Formula & System & Method & Mixing energy relative to isostructural Ga2SeS and Al2SeS sheets [meV/atom] \\
\hline
Al5GaSe3S3 & isolated sheet & PBE+D3 & -4.796 \\